DFT results

[r2SCAN] Cs2AgGaCl6 (cesium silver gallium chloride) (Fm-3m), (110) facet, t_film = 7.2 Å: VBM depth below vacuum = 6.74 eV
[r2SCAN] NbN (niobium nitride) (P-62m), neutral V_Nb (3-fold site), 36-atom host supercell: avg. 1NN radial relaxation around the defect (+ outward, − inward) = 0.044 Å, maximum host-atom displacement = 0.044 Å
[HSE06] Zn4SnSi3P8 (C2): crystal density = 3.709 g/cc, average nearest-neighbor distance = 2.294 Å, unit-cell parameter a = 7.723 Å, b lattice parameter = 10.68 Å, lattice parameter c = 7.729 Å, conventional unit cell angle β = 90.00 °
[r2SCAN] AgCuIn4 (Fmmm), Pt substituting for Cu, 1 in 4 (remark: doubtful: the average over energy may be far from the value at the Fermi level itself, and can even change the other way): DOS within ~0.4 eV of EF = 0.353 states/eV per atom